We ran transition-state theory on rev-vdW-DF2//r2SCAN+rVV10 on isopropoxodimethylaluminium adsorbed on a full inhibitor layer of aniline (bound by aniline → C6H6N* + ½ H2; 2.0 per nm²), less one molecule per cell, on clean W(110) surface (lateral cell area 1.48 nm², under 10 Pa of gas) (remark: not checked against measurements; with estimated vibrations) and found that its log10 of the fractional coverage of physisorbed or chemisorbed intact molecules in equilibrium with the gas at 250 °C, not counting reactions is 0.0.

When methanesulfonic acid adsorbed on amorphous SiO2 with 4.1 OH per nm² (1.45 nm² cell, gas at 10 Pa) is calculated with transition-state theory on rev-vdW-DF2//r2SCAN+rVV10 (remark: not checked against measurements; one patch of a glass that a learned potential made; the slab has a lower form), the log10 of the fractional coverage of physisorbed or chemisorbed intact molecules in equilibrium with the gas at 250 °C, not counting reactions is -3.5.

We ran transition-state theory on optB88-vdW//r2SCAN+rVV10 on tetrakis(dimethylamido)hafnium adsorbed on a full inhibitor layer of CF3COOH (bound by CF3COOH + NH2* → C2O2F3* + NH3; 3.4 per nm²), less one molecule per cell, on amorphous Si3N4 with 4.3 NH2 and 4.3 NH per nm² (1.16 nm² cell, gas at 10 Pa) (remark: not checked against measurements; one patch of a glass that a learned potential made; the slab has a lower form; with estimated vibrations) and found that its log10 of the fractional coverage of physisorbed or chemisorbed intact molecules in equilibrium with the gas at 250 °C, not counting reactions is -5.9.

When H2O adsorbed on a full inhibitor layer of 2,2,6,6-tetramethyl-3,5-heptanedione (enol) (bound by Hthd → C11H19O2* + ½ H2; 1.3 per nm²) on clean Cu(111) surface (lateral cell area 1.48 nm², under 10 Pa of gas) is calculated with transition-state theory on r2SCAN+rVV10 (remark: this method missed its lab check on layers' densities and losses; includes a rearrangement of the surface), the log10 of the fractional coverage of physisorbed or chemisorbed intact molecules in equilibrium with the gas at 250 °C, not counting reactions is -5.7.

When tricarbonyl(trimethylenemethane)ruthenium adsorbed on a full inhibitor layer of isopropanol (bound by iPrOH → C3H7O* + ½ H2; 3.8 per nm²) on clean Ru(0001) surface (lateral cell area 1.57 nm², under 10 Pa of gas) is calculated with transition-state theory on rev-vdW-DF2//r2SCAN+rVV10 (remark: not checked against measurements; it binds more strongly between the inhibitors; with estimated vibrations), the log10 of the fractional coverage of physisorbed or chemisorbed intact molecules in equilibrium with the gas at 250 °C, not counting reactions is -11.0.

We ran transition-state theory on rev-vdW-DF2//r2SCAN+rVV10 on bis(ethylbenzene)molybdenum adsorbed on clean TiN(100) (lateral cell area 1.16 nm², under 10 Pa of gas) (remark: not checked against measurements; a structure isn't fully relaxed) and found that its log10 of the fractional coverage of physisorbed or chemisorbed intact molecules in equilibrium with the gas at 250 °C, not counting reactions is -4.9.

We ran transition-state theory on rev-vdW-DF2//r2SCAN+rVV10 on HfCl4 adsorbed on a full inhibitor layer of butanethiol (bound by BuSH + OH* → C4H9S* + H2O; 3.3 per nm²) on OH-terminated amorphous HfO2 (6.7 OH nm⁻²) (lateral cell area 1.19 nm², under 10 Pa of gas) (remark: not checked against measurements; one patch of a glass that a learned potential made; with estimated vibrations) and found that its log10 of the fractional coverage of physisorbed or chemisorbed intact molecules in equilibrium with the gas at 250 °C, not counting reactions is -2.4.

When MoCl5 adsorbed on a full inhibitor layer of butanal (bound by butanal → C4H7O* + ½ H2; 5.9 per nm²), less one molecule per cell, on clean Mo(110) surface (lateral cell area 1.54 nm², under 10 Pa of gas) is calculated with transition-state theory on r2SCAN+rVV10 (remark: not checked against measurements; each molecule is taken to wait as the bound ion; the adsorbed precursor is ionized, so this holds only at about one per cell; with estimated vibrations), the log10 of the fractional coverage of physisorbed or chemisorbed intact molecules in equilibrium with the gas at 400 °C, not counting reactions is -0.4.

When dicarbonyl(methylcyclopentadienyl)(nitrosyl)molybdenum adsorbed on a full inhibitor layer of (dimethylamino)trimethylsilane (bound by SiMe3(NMe2) + H* → SiC3H9* + C2H7N; 2.7 per nm²) on OH-terminated amorphous Al2O3 (7.2 OH nm⁻²) (lateral cell area 1.11 nm², under 10 Pa of gas) is calculated with transition-state theory on optB88-vdW//r2SCAN+rVV10 (remark: not checked against measurements; one patch of a glass that a learned potential made; the slab has a lower form; with estimated vibrations), the log10 of the fractional coverage of physisorbed or chemisorbed intact molecules in equilibrium with the gas at 250 °C, not counting reactions is -5.8.